Relaxed structures from a DFT study of a Si vacancy near the interface of pseudomorphic Ge on Si(001)

They can include metastable forms and reference structures, such as a clean host or a free molecule. Learned potentials proposed many of the starting structures, and made any amorphous part.

A periodic cell (Ge120Si119, charge +1, net moment 1 μB), relaxed in r2SCAN:
239
Lattice="12.174 0 0 0 12.174 0 0 0 33.8162" pbc="T T T"
Ge 7.909 0.602 0.706
Ge 11.563 1.82 0.708
Ge 3.041 3.037 0.705
Ge 6.691 4.255 0.706
Ge 10.345 5.472 0.707
Ge 1.822 6.689 0.705
Ge 5.472 7.906 0.704
Ge 9.124 9.123 0.706
Ge 0.604 10.34 0.706
Ge 4.255 11.556 0.702
Ge 3.651 1.211 2.168
Ge 7.304 2.431 2.17
Ge 10.957 3.648 2.171
Ge 2.435 4.865 2.169
Ge 6.085 6.082 2.169
Ge 9.737 7.3 2.17
Ge 1.216 8.517 2.171
Ge 4.867 9.734 2.17
Ge 8.52 10.952 2.171
Ge 0 12.169 2.171
Ge 1.827 0.609 3.633
Ge 5.478 1.826 3.631
Ge 9.131 3.044 3.632
Ge 0.609 4.261 3.632
Ge 4.258 5.479 3.632
Ge 7.909 6.695 3.632
Ge 11.562 7.913 3.632
Ge 3.041 9.131 3.634
Ge 6.693 10.348 3.632
Ge 10.347 11.566 3.633
Ge 6.09 0.003 5.093
Ge 9.744 1.221 5.094
Ge 1.223 2.439 5.093
Ge 4.872 3.655 5.091
Ge 8.522 4.872 5.092
Ge 0.001 6.089 5.092
Ge 3.651 7.306 5.093
Ge 7.302 8.523 5.092
Ge 10.957 9.741 5.094
Ge 2.438 10.961 5.096
Ge 7.917 0.617 6.559
Ge 11.571 1.834 6.56
Ge 3.048 3.053 6.561
Ge 6.696 4.269 6.56
Ge 10.348 5.484 6.558
Ge 1.824 6.702 6.56
Ge 5.475 7.919 6.559
Ge 9.128 9.136 6.557
Ge 0.61 10.354 6.56
Ge 4.266 11.576 6.562
Ge 0.009 0.01 8.02
Ge 3.664 1.233 8.025
Ge 7.312 2.447 8.02
Ge 10.963 3.663 8.02
Ge 2.438 4.879 8.022
Ge 6.084 6.096 8.021
Ge 9.736 7.31 8.016
Ge 1.217 8.529 8.021
Ge 4.87 9.747 8.02
Ge 8.526 10.965 8.018
Ge 1.837 0.622 9.488
Ge 5.49 1.85 9.497
Ge 9.137 3.059 9.489
Ge 0.612 4.274 9.492
Ge 4.26 5.494 9.494
Ge 7.912 6.707 9.485
Ge 11.562 7.924 9.483
Ge 3.045 9.142 9.488
Ge 6.699 10.361 9.483
Ge 10.354 11.579 9.484
Ge 6.099 0.016 10.946
Ge 9.75 1.233 10.944
Ge 1.231 2.449 10.948
Ge 8.526 4.887 10.949
Ge 12.169 6.103 10.947
Ge 7.306 8.536 10.945
Ge 10.959 9.752 10.943
Ge 4.885 3.68 10.962
Ge 3.647 7.32 10.956
Ge 2.445 10.97 10.951
Ge 7.923 0.629 12.413
Ge 11.575 1.844 12.412
Ge 3.055 3.06 12.42
Ge 6.709 4.301 12.437
Ge 10.346 5.499 12.421
Ge 1.816 6.716 12.417
Ge 5.484 7.93 12.413
Ge 9.134 9.151 12.409
Ge 0.612 10.364 12.409
Ge 4.275 11.58 12.418
Ge 0.006 0.016 13.869
Ge 3.674 1.232 13.878
Ge 7.315 2.457 13.872
Ge 10.962 3.67 13.87
Ge 2.434 4.888 13.869
Ge 6.111 6.139 13.905
Ge 9.739 7.332 13.878
Ge 1.212 8.544 13.88
Ge 4.885 9.755 13.88
Ge 8.535 10.978 13.872
Ge 1.833 0.621 15.333
Ge 5.5 1.839 15.349
Ge 9.135 3.07 15.335
Ge 0.609 4.274 15.336
Ge 4.262 5.504 15.322
Ge 11.558 7.942 15.348
Ge 3.051 9.146 15.33
Ge 6.718 10.367 15.348
Ge 10.356 11.59 15.343
Ge 7.939 6.776 15.388
Ge 6.121 0.011 16.815
Ge 9.735 1.242 16.802
Ge 1.214 2.437 16.797
Ge 4.861 3.675 16.776
Ge 8.523 4.902 16.791
Ge 0.004 6.107 16.791
Ge 3.672 7.327 16.79
Ge 10.957 9.774 16.824
Ge 2.452 10.976 16.793
Ge 7.372 8.627 16.895
Si 11.555 1.815 18.221
Si 3.04 3.051 18.189
Si 6.676 4.303 18.174
Si 10.346 5.513 18.192
Si 1.842 6.708 18.188
Si 5.5 7.948 18.202
Si 0.619 10.367 18.212
Si 4.277 11.578 18.196
Si 7.942 0.631 18.253
Si 9.196 9.317 18.375
Si 3.647 1.223 19.534
Si 7.269 2.483 19.516
Si 10.938 3.667 19.538
Si 2.431 4.875 19.539
Si 6.085 6.111 19.544
Si 1.243 8.53 19.543
Si 9.75 7.349 19.556
Si 4.909 9.769 19.552
Si 12.165 12.162 19.568
Si 8.696 11.223 19.849
Si 1.817 0.591 20.894
Si 5.469 1.825 20.898
Si 9.11 3 20.873
Si 0.602 4.249 20.89
Si 4.259 5.478 20.897
Si 7.924 6.69 20.898
Si 11.591 7.91 20.905
Si 3.073 9.137 20.905
Si 6.745 10.386 20.923
Si 9.632 0.959 21.96
Si 1.186 2.406 22.237
Si 8.514 4.839 22.244
Si 10.975 9.732 22.229
Si 4.846 3.642 22.251
Si 0.003 6.069 22.255
Si 3.653 7.299 22.256
Si 7.307 8.52 22.254
Si 2.426 10.945 22.257
Si 6.039 12.167 22.274
Si 11.463 1.679 23.438
Si 7.913 0.571 23.553
Si 3.014 3.022 23.603
Si 6.683 4.242 23.601
Si 10.34 5.447 23.593
Si 1.826 6.679 23.61
Si 5.481 7.903 23.61
Si 9.145 9.128 23.582
Si 0.599 10.325 23.598
Si 4.23 11.552 23.628
Si 7.31 2.405 24.933
Si 10.917 3.55 24.869
Si 9.739 7.284 24.949
Si 8.513 10.94 24.948
Si 12.146 12.153 24.93
Si 3.63 1.207 24.971
Si 2.422 4.846 24.962
Si 6.08 6.07 24.963
Si 1.211 8.499 24.964
Si 4.861 9.723 24.971
Si 1.795 0.595 26.307
Si 5.479 1.801 26.304
Si 9.124 3.012 26.298
Si 0.57 4.198 26.265
Si 4.252 5.456 26.32
Si 7.91 6.68 26.314
Si 11.556 7.891 26.315
Si 3.035 9.111 26.325
Si 6.693 10.331 26.318
Si 10.336 11.543 26.31
Si 12.153 6.039 27.645
Si 9.731 1.196 27.673
Si 1.2 2.416 27.672
Si 4.872 3.629 27.671
Si 8.522 4.846 27.664
Si 3.643 7.282 27.68
Si 7.299 8.504 27.677
Si 10.946 9.719 27.674
Si 2.416 10.943 27.67
Si 6.08 12.157 27.676
Si 7.906 0.593 29.037
Si 11.553 1.809 29.038
Si 3.036 3.025 29.026
Si 6.695 4.242 29.031
Si 10.34 5.456 29.031
Si 1.807 6.66 29.018
Si 5.471 7.896 29.037
Si 9.123 9.114 29.039
Si 0.597 10.33 29.036
Si 4.247 11.552 29.03
Si 3.644 1.203 30.394
Si 7.301 2.421 30.398
Si 10.95 3.636 30.399
Si 2.43 4.85 30.392
Si 6.085 6.07 30.395
Si 9.734 7.286 30.394
Si 1.205 8.495 30.385
Si 4.859 9.726 30.393
Si 8.515 10.942 30.399
Si 12.166 12.158 30.398
Si 1.819 0.596 31.759
Si 5.472 1.815 31.757
Si 9.126 3.032 31.763
Si 0.605 4.247 31.758
Si 4.256 5.465 31.755
Si 7.908 6.682 31.759
Si 11.558 7.898 31.758
Si 3.032 9.111 31.75
Si 6.686 10.336 31.758
Si 10.341 11.553 31.762
Si 9.736 1.207 33.119
Si 1.214 2.423 33.117
Si 4.866 3.642 33.115
Si 8.519 4.86 33.118
Si 12.171 6.075 33.116
Si 3.648 7.292 33.112
Si 7.299 8.511 33.114
Si 10.952 9.727 33.116
Si 2.428 10.941 33.111
Si 6.082 12.164 33.115

A periodic cell (Ge120Si119, charge +1, net moment 1 μB), relaxed in r2SCAN:
239
Lattice="12.174 0 0 0 12.174 0 0 0 33.8162" pbc="T T T"
Ge 7.916 0.618 0.707
Ge 11.571 1.835 0.707
Ge 3.049 3.053 0.705
Ge 6.699 4.27 0.706
Ge 10.35 5.488 0.707
Ge 1.829 6.704 0.706
Ge 5.478 7.922 0.706
Ge 9.13 9.139 0.708
Ge 0.61 10.356 0.707
Ge 4.264 11.576 0.703
Ge -0.001 0.006 2.174
Ge 3.653 1.224 2.171
Ge 7.305 2.442 2.172
Ge 10.958 3.659 2.171
Ge 2.436 4.877 2.17
Ge 6.086 6.094 2.17
Ge 9.736 7.311 2.172
Ge 1.215 8.528 2.172
Ge 4.867 9.747 2.17
Ge 8.519 10.963 2.173
Ge 1.827 0.61 3.632
Ge 5.48 1.827 3.634
Ge 9.133 3.045 3.632
Ge 0.612 4.263 3.632
Ge 4.263 5.48 3.632
Ge 7.911 6.697 3.633
Ge 11.563 7.914 3.632
Ge 3.04 9.132 3.631
Ge 6.691 10.348 3.633
Ge 10.345 11.566 3.633
Ge 9.737 1.218 5.096
Ge 1.219 2.436 5.094
Ge 4.87 3.653 5.094
Ge 8.52 4.87 5.094
Ge 12.172 6.087 5.093
Ge 3.647 7.303 5.093
Ge 7.296 8.519 5.095
Ge 10.948 9.736 5.096
Ge 2.429 10.954 5.096
Ge 6.082 12.171 5.098
Ge 7.909 0.603 6.559
Ge 11.566 1.821 6.556
Ge 3.046 3.038 6.559
Ge 6.697 4.256 6.56
Ge 10.348 5.474 6.557
Ge 1.825 6.688 6.56
Ge 5.472 7.905 6.561
Ge 9.122 9.122 6.56
Ge 0.601 10.339 6.559
Ge 4.254 11.554 6.562
Ge 3.65 1.21 8.022
Ge 7.303 2.429 8.023
Ge 10.959 3.648 8.018
Ge 2.436 4.862 8.023
Ge 6.082 6.078 8.023
Ge 9.73 7.294 8.021
Ge 1.206 8.51 8.021
Ge 4.854 9.724 8.026
Ge 8.51 10.947 8.021
Ge 12.167 12.166 8.019
Ge 1.821 0.595 9.482
Ge 5.476 1.814 9.487
Ge 9.133 3.033 9.482
Ge 0.609 4.25 9.485
Ge 4.261 5.463 9.493
Ge 7.908 6.682 9.491
Ge 11.557 7.897 9.488
Ge 3.03 9.106 9.496
Ge 6.682 10.334 9.487
Ge 10.339 11.551 9.482
Ge 9.735 1.204 10.943
Ge 1.215 2.42 10.945
Ge 8.525 4.854 10.948
Ge 7.288 8.507 10.949
Ge 10.943 9.723 10.944
Ge 2.42 10.94 10.946
Ge 4.873 3.638 10.957
Ge 12.168 6.07 10.95
Ge 3.634 7.276 10.963
Ge 6.075 12.16 10.951
Ge 7.907 0.592 12.408
Ge 11.56 1.805 12.407
Ge 3.036 3.026 12.413
Ge 6.704 4.241 12.417
Ge 10.347 5.457 12.42
Ge 1.811 6.655 12.436
Ge 5.465 7.896 12.419
Ge 9.119 9.111 12.411
Ge 0.597 10.326 12.411
Ge 4.245 11.549 12.417
Ge 3.635 1.2 13.879
Ge 7.308 2.412 13.88
Ge 10.954 3.624 13.878
Ge 2.409 4.817 13.906
Ge 6.086 6.069 13.871
Ge 9.731 7.286 13.87
Ge 1.204 8.499 13.872
Ge 4.846 9.723 13.879
Ge 8.514 10.94 13.868
Ge 12.158 12.152 13.871
Ge 1.801 0.589 15.346
Ge 5.469 1.811 15.329
Ge 9.135 3.014 15.347
Ge 4.257 5.453 15.321
Ge 7.911 6.683 15.336
Ge 11.559 7.886 15.334
Ge 3.02 9.116 15.347
Ge 6.687 10.335 15.331
Ge 10.338 11.54 15.341
Ge 0.58 4.18 15.387
Ge 9.735 1.183 16.823
Ge 4.847 3.63 16.79
Ge 8.515 4.85 16.791
Ge 12.171 6.054 16.792
Ge 3.659 7.281 16.777
Ge 7.306 8.52 16.797
Ge 10.958 9.713 16.8
Ge 2.399 10.945 16.814
Ge 6.067 12.154 16.791
Ge 1.146 2.329 16.896
Si 7.9 0.589 18.211
Si 3.019 3.008 18.201
Si 6.677 4.249 18.187
Si 10.347 5.443 18.193
Si 1.843 6.653 18.174
Si 5.48 7.906 18.189
Si 9.14 9.142 18.221
Si 4.242 11.552 18.195
Si 0.579 10.322 18.251
Si 11.494 1.639 18.375
Si 7.276 2.427 19.542
Si 2.435 4.846 19.544
Si 6.089 6.082 19.54
Si 9.756 7.291 19.538
Si 1.252 8.473 19.517
Si 4.873 9.734 19.533
Si 3.61 1.188 19.55
Si 10.943 3.608 19.557
Si 8.529 10.97 19.566
Si 11.998 11.904 19.847
Si 1.774 0.571 20.923
Si 5.445 1.821 20.904
Si 9.101 3.048 20.904
Si 0.596 4.268 20.898
Si 4.261 5.479 20.896
Si 7.918 6.71 20.89
Si 11.584 7.958 20.874
Si 3.052 9.133 20.899
Si 6.704 10.367 20.893
Si 11.065 10 21.96
Si 9.717 1.226 22.229
Si 0.007 6.119 22.246
Si 7.334 8.553 22.237
Si 6.093 0.013 22.257
Si 1.212 2.438 22.254
Si 4.866 3.659 22.256
Si 8.517 4.89 22.256
Si 3.675 7.315 22.251
Si 2.481 10.965 22.274
Si 9.23 9.282 23.438
Si 7.919 0.635 23.599
Si 11.548 1.831 23.583
Si 3.039 3.055 23.61
Si 6.694 4.28 23.609
Si 10.354 5.512 23.594
Si 1.838 6.716 23.602
Si 5.507 7.937 23.604
Si 0.608 10.388 23.555
Si 4.29 11.581 23.628
Si 0.006 0.02 24.948
Si 10.955 3.675 24.949
Si 9.777 7.41 24.869
Si 1.211 8.553 24.933
Si 8.548 10.981 24.93
Si 3.658 1.235 24.971
Si 7.308 2.461 24.965
Si 2.44 4.888 24.964
Si 6.099 6.113 24.963
Si 4.89 9.752 24.971
Si 1.827 0.628 26.319
Si 5.485 1.848 26.326
Si 9.138 3.069 26.315
Si 0.61 4.279 26.314
Si 4.269 5.503 26.32
Si 7.95 6.762 26.266
Si 11.57 7.947 26.299
Si 3.041 9.158 26.305
Si 6.725 10.364 26.308
Si 10.357 11.59 26.311
Si 8.541 4.921 27.646
Si 6.104 0.017 27.671
Si 9.748 1.24 27.675
Si 1.222 2.455 27.678
Si 4.877 3.678 27.681
Si 12.173 6.113 27.664
Si 3.649 7.33 27.671
Si 7.32 8.544 27.673
Si 10.963 9.764 27.673
Si 2.439 10.976 27.677
Si 7.923 0.63 29.037
Si 11.572 1.845 29.04
Si 3.05 3.063 29.038
Si 6.714 4.299 29.019
Si 10.355 5.503 29.032
Si 1.825 6.716 29.031
Si 5.484 7.935 29.027
Si 9.14 9.151 29.038
Si 0.613 10.366 29.038
Si 4.272 11.581 29.031
Si 0.005 0.017 30.4
Si 3.66 1.234 30.394
Si 7.315 2.465 30.386
Si 10.961 3.673 30.395
Si 2.435 4.889 30.395
Si 6.09 6.109 30.392
Si 9.744 7.323 30.399
Si 1.219 8.538 30.399
Si 4.875 9.756 30.395
Si 8.527 10.976 30.399
Si 1.834 0.622 31.759
Si 5.489 1.847 31.752
Si 9.137 3.061 31.759
Si 0.613 4.277 31.76
Si 4.265 5.494 31.755
Si 7.915 6.713 31.759
Si 11.569 7.927 31.763
Si 3.048 9.144 31.758
Si 6.7 10.363 31.759
Si 10.353 11.58 31.763
Si 6.091 0.017 33.113
Si 9.742 1.232 33.118
Si 1.222 2.448 33.116
Si 4.872 3.667 33.114
Si 8.523 4.884 33.116
Si 0.002 6.099 33.119
Si 3.654 7.317 33.115
Si 7.305 8.536 33.118
Si 10.957 9.752 33.12
Si 2.437 10.968 33.117

A periodic cell (Ge120Si119, charge +1, net moment 1 μB), relaxed in r2SCAN:
239
Lattice="12.174 0 0 0 12.174 0 0 0 33.8162" pbc="T T T"
Ge 7.915 0.617 0.706
Ge 11.569 1.834 0.706
Ge 3.048 3.052 0.705
Ge 6.698 4.269 0.706
Ge 10.348 5.487 0.706
Ge 1.828 6.704 0.706
Ge 5.477 7.921 0.706
Ge 9.128 9.138 0.708
Ge 0.608 10.356 0.707
Ge 4.263 11.576 0.704
Ge 12.171 0.006 2.173
Ge 3.652 1.224 2.172
Ge 7.303 2.441 2.172
Ge 10.956 3.659 2.171
Ge 2.435 4.876 2.17
Ge 6.084 6.093 2.17
Ge 9.735 7.31 2.172
Ge 1.213 8.527 2.171
Ge 4.865 9.746 2.17
Ge 8.517 10.962 2.173
Ge 1.825 0.609 3.631
Ge 5.479 1.826 3.633
Ge 9.132 3.044 3.631
Ge 0.611 4.262 3.631
Ge 4.262 5.479 3.631
Ge 7.91 6.696 3.632
Ge 11.562 7.913 3.631
Ge 3.039 9.131 3.63
Ge 6.69 10.347 3.631
Ge 10.344 11.565 3.632
Ge 9.736 1.217 5.095
Ge 1.217 2.435 5.093
Ge 4.869 3.652 5.093
Ge 8.52 4.869 5.093
Ge 12.17 6.086 5.092
Ge 3.646 7.303 5.091
Ge 7.295 8.519 5.093
Ge 10.947 9.736 5.094
Ge 2.427 10.954 5.094
Ge 6.081 12.17 5.096
Ge 7.908 0.601 6.556
Ge 11.565 1.82 6.554
Ge 3.045 3.037 6.556
Ge 6.697 4.255 6.557
Ge 10.347 5.473 6.556
Ge 1.824 6.688 6.557
Ge 5.471 7.904 6.558
Ge 9.121 9.121 6.557
Ge 0.6 10.339 6.556
Ge 4.253 11.553 6.557
Ge 3.649 1.208 8.018
Ge 7.303 2.428 8.02
Ge 10.959 3.646 8.016
Ge 2.435 4.861 8.02
Ge 6.082 6.077 8.02
Ge 9.729 7.294 8.019
Ge 1.205 8.51 8.018
Ge 4.853 9.723 8.023
Ge 8.509 10.946 8.019
Ge 12.166 12.165 8.017
Ge 1.82 0.594 9.478
Ge 5.474 1.811 9.481
Ge 9.132 3.031 9.478
Ge 0.609 4.248 9.482
Ge 4.261 5.462 9.488
Ge 7.907 6.681 9.488
Ge 11.557 7.896 9.485
Ge 3.03 9.106 9.491
Ge 6.681 10.332 9.482
Ge 10.338 11.55 9.479
Ge 9.734 1.203 10.941
Ge 1.216 2.419 10.943
Ge 8.524 4.852 10.945
Ge 12.168 6.069 10.946
Ge 7.286 8.506 10.946
Ge 10.942 9.722 10.942
Ge 2.419 10.939 10.942
Ge 6.074 12.158 10.946
Ge 4.871 3.634 10.951
Ge 3.635 7.276 10.957
Ge 7.905 0.59 12.402
Ge 11.56 1.803 12.402
Ge 3.037 3.023 12.41
Ge 6.701 4.236 12.409
Ge 10.347 5.455 12.414
Ge 1.814 6.655 12.429
Ge 5.464 7.894 12.415
Ge 9.118 9.109 12.406
Ge 0.597 10.325 12.407
Ge 4.244 11.547 12.411
Ge 3.639 1.197 13.877
Ge 7.304 2.409 13.874
Ge 10.954 3.623 13.872
Ge 2.412 4.818 13.9
Ge 6.083 6.064 13.864
Ge 9.731 7.282 13.865
Ge 1.206 8.497 13.866
Ge 4.843 9.722 13.875
Ge 8.512 10.937 13.864
Ge 12.159 12.15 13.867
Ge 1.803 0.586 15.341
Ge 5.472 1.805 15.331
Ge 9.132 3.013 15.337
Ge 4.257 5.45 15.32
Ge 7.909 6.672 15.325
Ge 11.561 7.882 15.325
Ge 3.018 9.114 15.346
Ge 6.686 10.331 15.327
Ge 10.338 11.537 15.335
Ge 0.582 4.186 15.375
Ge 9.731 1.182 16.81
Ge 4.851 3.626 16.79
Ge 8.514 4.844 16.787
Ge 12.17 6.054 16.787
Ge 3.656 7.279 16.776
Ge 7.298 8.507 16.781
Ge 10.957 9.707 16.789
Ge 2.396 10.944 16.814
Ge 6.074 12.147 16.795
Ge 1.155 2.338 16.878
Si 7.915 0.574 18.218
Si 3.019 3.01 18.199
Si 6.682 4.239 18.189
Si 10.346 5.442 18.187
Si 1.838 6.658 18.174
Si 5.48 7.9 18.187
Si 9.133 9.12 18.197
Si 0.567 10.328 18.25
Si 4.243 11.549 18.196
Si 11.497 1.663 18.345
Si 3.605 1.186 19.549
Si 7.283 2.414 19.544
Si 2.433 4.848 19.542
Si 6.09 6.075 19.537
Si 9.752 7.284 19.531
Si 1.246 8.481 19.518
Si 4.881 9.732 19.532
Si 10.943 3.612 19.552
Si 8.563 10.937 19.553
Si 11.984 11.947 19.807
Si 1.758 0.575 20.918
Si 5.446 1.816 20.902
Si 9.111 3.035 20.907
Si 0.594 4.269 20.896
Si 4.26 5.477 20.895
Si 7.918 6.702 20.889
Si 11.574 7.959 20.872
Si 3.053 9.134 20.896
Si 6.724 10.362 20.887
Si 11.024 9.97 21.993
Si 9.753 1.223 22.242
Si 0.002 6.119 22.244
Si 3.67 7.313 22.249
Si 7.327 8.543 22.238
Si 6.101 0.007 22.25
Si 1.212 2.442 22.256
Si 4.869 3.656 22.254
Si 8.52 4.881 22.253
Si 2.469 10.965 22.267
Si 9.208 9.261 23.463
Si 7.932 0.629 23.592
Si 11.557 1.847 23.602
Si 3.042 3.056 23.608
Si 6.697 4.275 23.608
Si 10.352 5.51 23.596
Si 1.833 6.717 23.6
Si 5.5 7.932 23.603
Si 0.595 10.392 23.551
Si 4.287 11.579 23.618
Si 9.771 7.396 24.882
Si 1.204 8.555 24.931
Si 8.542 10.979 24.937
Si 0.005 0.021 24.953
Si 3.66 1.233 24.967
Si 7.313 2.454 24.96
Si 10.959 3.683 24.962
Si 2.439 4.889 24.962
Si 6.097 6.108 24.961
Si 4.885 9.751 24.967
Si 1.829 0.626 26.319
Si 5.486 1.846 26.322
Si 9.137 3.068 26.318
Si 0.614 4.285 26.322
Si 4.267 5.501 26.319
Si 7.943 6.754 26.273
Si 11.568 7.946 26.302
Si 3.037 9.158 26.302
Si 6.718 10.364 26.31
Si 10.355 11.588 26.313
Si 6.1 0.016 27.673
Si 9.746 1.239 27.677
Si 1.222 2.454 27.678
Si 4.876 3.675 27.679
Si 8.537 4.915 27.651
Si 0 6.116 27.67
Si 3.647 7.33 27.669
Si 7.316 8.543 27.673
Si 10.961 9.763 27.676
Si 2.438 10.975 27.678
Si 7.921 0.628 29.037
Si 11.571 1.844 29.04
Si 3.05 3.062 29.038
Si 6.71 4.295 29.022
Si 10.353 5.502 29.033
Si 1.826 6.718 29.035
Si 5.48 7.935 29.027
Si 9.137 9.149 29.039
Si 0.612 10.365 29.039
Si 4.27 11.581 29.033
Si 0.004 0.017 30.401
Si 3.659 1.233 30.396
Si 7.313 2.462 30.388
Si 10.96 3.672 30.396
Si 2.435 4.888 30.396
Si 6.087 6.108 30.392
Si 9.742 7.323 30.4
Si 1.218 8.539 30.401
Si 4.873 9.755 30.396
Si 8.525 10.975 30.4
Si 1.832 0.622 31.76
Si 5.487 1.846 31.753
Si 9.136 3.06 31.759
Si 0.612 4.276 31.76
Si 4.263 5.494 31.757
Si 7.913 6.712 31.759
Si 11.567 7.927 31.764
Si 3.046 9.144 31.76
Si 6.698 10.362 31.76
Si 10.351 11.579 31.763
Si 6.09 0.016 33.114
Si 9.741 1.231 33.118
Si 1.22 2.447 33.117
Si 4.871 3.666 33.114
Si 8.521 4.883 33.116
Si 0 6.099 33.119
Si 3.652 7.317 33.116
Si 7.303 8.535 33.118
Si 10.956 9.751 33.12
Si 2.436 10.968 33.118
